Computed values

| Compound | System | Theory | Remark | Trap energy ET − EV for the +1/0 transition, with respect to the a-SiO₂ valence band [eV] | Thermodynamic transition level (+1/0), energy below the conduction band minimum of amorphous SiO₂ [eV] | Thermodynamic charge-state transition energy (0/-1) measured from the valence band top of 4H-SiC [eV] | EC − E(0/-1) for 4H-SiC [eV] | Trap energy ET − EV for the 0/-1 transition, with respect to the a-SiO₂ valence band [eV] | Thermodynamic transition level (0/-1), energy below the conduction band minimum of amorphous SiO₂ [eV] |
|---|---|---|---|---|---|---|---|---|---|
| Si vacancy near the 4H-SiC/nitrided SiO₂ interface, polar faces | 6.4 Å into the 4H-SiC from interface 2, the C face, (000-1), of 4H-SiC against nitrided SiO2, at a site bonded to 4 C | HSE | one site in one model; the defect moves or rebonds away from this site; this method missed its lab check | 4.38 | 3.09 | 2.03 | 1.10 | 4.38 | 3.09 |